Calculated properties

| Formula | Symmetry | Method | Remark | Highest-frequency Γ mode without LO–TO splitting [cm-1] |
|---|---|---|---|---|
| monoclinic CsKLi<sub>2</sub>ZrS<sub>4</sub> | P2 | DFT (PBEsol) | without LO-TO splitting | 453 |